{"compound": "Sc3InGaN5", "space_group": "Imm2, No. 44", "system": "(010)-oriented surface, slab thickness = 4.5 Å", "method": "GGA-PBEsol", "IP [eV]": 4.1}
{"compound": "InSbS2Se", "space_group": "P21/m, No. 11", "system": "2D form, layer count 2", "method": "rVV10", "IP [eV]": 5.8}
{"compound": "CuGaOS", "space_group": "P21/c, No. 14", "system": "(001)-oriented surface, slab thickness = 14.7 Å", "method": "HSEsol", "IP [eV]": 5.7}
{"compound": "HgGeSe", "space_group": "Pmn21", "system": "(100) surface, 9.7 Å film", "method": "HSE", "IP [eV]": 4.9}
{"compound": "YMoN3", "space_group": "P21/m", "system": "(110) surface, 11.9 Å film", "method": "vdW-DF-cx", "IP [eV]": 5.5}
{"compound": "Ba2InPbP", "space_group": "P21/m, No. 11", "system": "(010)-oriented surface, slab thickness = 9.5 Å", "method": "HSE", "remark": "doubtful: this k-mesh is coarse for a metal", "IP [eV]": 3.3}
{"compound": "NbVO5", "space_group": "P4/nmm, No. 129", "system": "(100)-oriented surface, slab thickness = 13.5 Å", "method": "optPBE-vdW", "IP [eV]": 7.7}
{"compound": "LiRhS2", "space_group": "P-3m1, No. 164", "system": "(10-10)-oriented surface, slab thickness = 12.4 Å", "method": "HSE", "IP [eV]": 6.0}
{"compound": "CuVO3", "space_group": "Cm", "system": "(010) surface, 11.0 Å film", "method": "vdW-DF2", "IP [eV]": 5.3}
{"compound": "SnSSe", "system": "2D form", "method": "r²SCAN", "IP [eV]": 6.5}
{"compound": "Ga3BN3P", "space_group": "P3m1, No. 156", "system": "(11-20)-oriented surface, slab thickness = 6.4 Å", "method": "vdW-DF2", "IP [eV]": 5.7}
{"compound": "BaNCOI", "space_group": "Pnma, No. 62", "system": "(001)-oriented surface, slab thickness = 5.9 Å", "method": "HSE12s", "IP [eV]": 7.2}